Computed values

Formula & Space group & System & Functional & Remark & γ$_{surf}$ [J m⁻²] \\
\hline
CaSbO$_2$Cl (100) surface & #11 & - & r2SCAN+rVV10 & - & 0.42 \\
Cu3SbTe4 & I-42m & (110) surface & r²SCAN & - & 0.30 \\
Co2Al3 & P-3m1 & (01-11) surface & r²SCAN & - & 1.93 \\
Na$_2$KSb (100) surface & #225 & - & r2SCAN+rVV10 & - & 0.52 \\
InPd$_2$Y (20$\bar{2}$1) surface & #194 & - & r²SCAN & - & 1.37 \\
NbScSi (102) surface & #62 & - & r²SCAN & - & 1.88 \\
NdPtIn & P-62m & (11-21) surface & r²SCAN & - & 1.08 \\
In$_4$AsP$_3$ (100) surface & #38 & - & r2SCAN+rVV10 & - & 0.80 \\
GaIn$_2$ (11$\bar{2}$) surface & #12 & - & r2SCAN+rVV10 & perhaps lowered by a distortion & 0.53 \\
CdSn2As2 & R-3m & (10-14) surface & r2SCAN+rVV10 & - & 0.56 \\
Ga$_6$TiLi (101) surface & #123 & - & r²SCAN & - & 0.89 \\
Rh$_6$La$_2$B (211) surface & #225 & - & r²SCAN & - & 1.71 \\
PrGaTe2 & P21/m & (11-2) surface & r2SCAN+rVV10 & - & 0.63 \\
Sn$_2$Pd$_2$Nd (102) surface & #129 & - & r²SCAN & - & 1.10 \\
Sn$_3$Ga$_2$Sm$_3$ (310) surface & #63 & - & r²SCAN & - & 0.94 \\
Ba3La4O9 & R3 & (0001) surface & r²SCAN & may be polar & 0.80 \\